monoclinic HfO2 in P21/c, Nb on Hf's site next to interstitial N, charge +1, spin 1/2, about C1 symmetry, nucleus: O with 4 Hf at 2.13 to 2.29 Å, 2.79 Å from the atom with the most spin
functional: PBEsol on HSE06 geometries
remark: this charge is never the stable one
¹⁷O isotropic hyperfine coupling constant: -5.38 MHz
anisotropic ¹⁷O hyperfine coupling constant b (A∥ = a + 2b): -2.41 MHz
¹⁷O nuclear quadrupole coupling e²Qq/h: -0.77 MHz
spin density integrated over the atom's Voronoi cell: 0.015 electrons

m-ZrO2, Ti at the Zr position neighboring F at the O position, charge 0, spin 1/2, on the O site with 3 Zr at a mean 2.09 Å, about C1 symmetry, nucleus: O with 2 Zr at 2.05 to 2.06 Å and 1 Ti at 2.08 Å, 2.08 Å from the atom with the most spin
functional: PBEsol on HSE06 geometries
¹⁷O isotropic hyperfine coupling constant: 2.28 MHz
anisotropic ¹⁷O hyperfine coupling constant b (A∥ = a + 2b): -0.71 MHz
¹⁷O nuclear quadrupole coupling e²Qq/h: 0.71 MHz
spin density integrated over the atom's Voronoi cell: -0.001 electrons

alpha-Al2O3 in R-3c, no. 167, N at the O position neighboring F at the O position, charge -1, spin 1/2, about C1 symmetry, nucleus: O with 4 Al at 1.86 to 1.90 Å, 1.87 Å from the atom with the most spin
functional: HSE06
remark: this charge is never the stable one
¹⁷O isotropic hyperfine coupling constant: -108 MHz
anisotropic ¹⁷O hyperfine coupling constant b (A∥ = a + 2b): -6.68 MHz
spin density integrated over the atom's Voronoi cell: 0.061 electrons
net s-electron spin within the atom's projector augmented-wave sphere: 0.011 electrons
site-projected net spin of p character (PAW sphere): 0.029 electrons